r²SCAN run on Ti4AlGeC2 [P-6m2] finished: electron-phonon resistivity at 300 K = 18.3 μΩ-cm
r2SCAN+rVV10 run on cadmium silicon diarsenide (CdSiAs2) [Pna21] finished: E_form = -0.18 eV atom⁻¹ [measured: CdSiAs2 (I-42d): formation enthalpy = -74.5 kJ/mol, or -0.193 eV/atom]